Li2PbGeTe4 [I-42m]
functional: mBJ
hole mass (harmonic mean over directions): 0.500 m_e

yttrium niobium oxide (YNbO4) [P2/c]
functional: EV93
hole mass (harmonic mean over directions): 1.904 m_e

ordered Sn0.5Ge0.3Si0.2 [Cm]
functional: LDA
remark: doubtful: the gap is so narrow that the bands may be inverted
hole mass (harmonic mean over directions): 0.042 m_e

Na2YScSe2S2 [P2/m]
functional: PBEsol
hole mass (harmonic mean over directions): 0.436 m_e
shear modulus (Hill average): 30.52 GPa
Young's modulus (Hill average): 75.26 GPa
highest zone-centre vibration of the computed cell: 281.2 cm⁻¹
energy of mixing from Na2YScSe4 and Na2YScS4 in the P2/m structure: 4.401 meV/atom
Poisson's ratio (Hill average): 0.233

BiSbTe2Br2 [Pm]
functional: optB88-vdW
hole mass (harmonic mean over directions): 0.965 m_e
shear modulus (Hill average): 13.25 GPa
Young's modulus (Hill average): 33.58 GPa
Poisson's ratio (Hill average): 0.267

strontium indium bismuth oxide (Sr2InBiO6) [C2/m]
functional: AM05
remark: doubtful
hole mass (harmonic mean over directions): 1.923 m_e

La2SSeH2 [P-3m1]
functional: r2SCAN
hole mass (harmonic mean over directions): 0.952 m_e

ordered CdI1.5Cl1.5 [C2]
functional: PBEsol
hole mass (harmonic mean over directions): 1.340 m_e
highest zone-centre vibration of the computed cell: 259.4 cm⁻¹

ordered In0.75Ga0.25P0.75Sb0.25 [Pmm2]
functional: r2SCAN+SOC
remark: doubtful: the gap is so narrow that the bands may be inverted
hole mass (harmonic mean over directions): 0.086 m_e

scandium gallium nitride (ScGa2N3) [Imm2]
functional: r2SCAN
remark: doubtful
hole mass (harmonic mean over directions): 1.995 m_e

Mg3Zn3S2Se4 [Cm]
functional: vdW-DF2
remark: doubtful
hole mass (harmonic mean over directions): 0.393 m_e

In2Ga5As6Sb [R3m]
functional: HSE06
remark: doubtful: the gap is so narrow that the bands may be inverted
hole mass (harmonic mean over directions): 0.113 m_e

cesium indium bromide (CsInBr3) [Imm2]
functional: r2SCAN
remark: doubtful
hole mass (harmonic mean over directions): 1.776 m_e

ordered Mg0.4Hg0.2Zn0.4Te [R3m]
functional: LDA
hole mass (harmonic mean over directions): 0.190 m_e

MgZnCdSnSe4 [I-4]
functional: LDA
hole mass (harmonic mean over directions): 0.932 m_e

sodium copper vanadium selenide (NaCu2VSe4) [P-42m]
functional: PBEsol
remark: doubtful
hole mass (harmonic mean over directions): 0.655 m_e

ZnPb4S2Te3 [R3m]
functional: r2SCAN
hole mass (harmonic mean over directions): 0.874 m_e

ordered Mg0.25Cd0.25Hg0.5S [I-42m]
functional: LDA
hole mass (harmonic mean over directions): 0.205 m_e

Mg3Cd3Se5Te [P3m1]
functional: r2SCAN
hole mass (harmonic mean over directions): 0.374 m_e

Al4SiO8 [C2/m]
functional: r2SCAN
hole mass (harmonic mean over directions): 5.904 m_e

gallium niobium oxide (GaNbO4) [I4_1md]
functional: PBEsol
hole mass (harmonic mean over directions): 1.927 m_e
shear modulus (Hill average): 85.97 GPa
Young's modulus (Hill average): 227.2 GPa
elastic constant C11: 404.9 GPa
elastic constant C12: 48.42 GPa

gallium telluride (Ga2Te5) [Cmc2_1]
functional: LDA
hole mass (harmonic mean over directions): 0.646 m_e

ordered Mg0.25Cd0.75Se0.25S0.25Te0.5 [Pm]
functional: HSE12
hole mass (harmonic mean over directions): 0.328 m_e
shear modulus (Hill average): 16.07 GPa
Young's modulus (Hill average): 43.25 GPa
highest zone-centre vibration of the computed cell: 302.2 cm⁻¹
energy of mixing from MgCd3Se2Te2 and MgCd3S2Te2 in the Amm2 structure: 1.779 meV/atom
Poisson's ratio (Hill average): 0.345

ordered Na0.5Li0.5MgI3 [Cm]
functional: r2SCAN+D3(BJ)
remark: doubtful
hole mass (harmonic mean over directions): 2.251 m_e